anti-ReO3 Cu₃N(100) surface (top layer half a plane of Cu, then Cu₂N, from the bulk band edges) was studied in r2SCAN, where its EA equals 3.3 eV.

Cu₂ZnSiTeSe₃(110) surface (space group Cm, no. 8) (top layer half a plane of Zn, then Te, from the bulk band edges) was studied in HSE06, where its EA equals 3.5 eV.